{"formula": "Ge1 I3 Tl1", "sg": "Cmcm", "xc": "r²SCAN", "lattice constant a [Å]": 4.401, "cell length b [Å]": 14.82, "c lattice constant [Å]": 11.42}